Simulation summary

amorphous HfO₂ film surface with an areal OH density of 6.7/nm², reaction O-H* + HfCp(NMe2)3 → O-Hf(C5H5)(NMe2)2* + HNMe2 (HfCp(NMe2)3 = (cyclopentadienyl)tris(dimethylamido)hafnium) at a full inhibitor layer of 1,2,4-triazole (bound by triazole + OH* → C2H2N3* + H2O; 4.2 per nm²), 1.19 nm² cell by optB88-vdW//r2SCAN+rVV10 (remark: not checked against measurements; a surface atom is drawn up, over an unknown barrier; one patch of a glass that a learned potential made) -> reaction energy to the adsorbed products, relative to the separated reactants -0.72 eV, E(separated products) − E(separated reactants) -0.07 eV
Cu(100), with half a layer of Cl in fourfold hollows (c(2×2)), reaction Cl* + MoO2Cl2 → MoO2Cl3* (bound by one of its O in the place of that Cl), 1.01 nm² cell, gas at 10 Pa by transition-state theory on optB88-vdW//r2SCAN+rVV10 (remark: r2SCAN+rVV10 missed its lab check on sticking probabilities; a higher saddle may lie on the way; the product can fall back, so it assumes a further step that takes 1 s; the product is barely a minimum; the saddle may be that of another motion; with estimated vibrations) -> log10 of the site-normalized net reaction rate in s⁻¹ at 150 °C, with competing channels neglected -17.3, log10 of the site-normalized net reaction rate in s⁻¹ at 250 °C, with competing channels neglected -16.3, log10 of the site-normalized net reaction rate in s⁻¹ at 350 °C, with competing channels neglected -15.7, log10 of the site-normalized net reaction rate in s⁻¹ at 450 °C, with competing channels neglected -15.2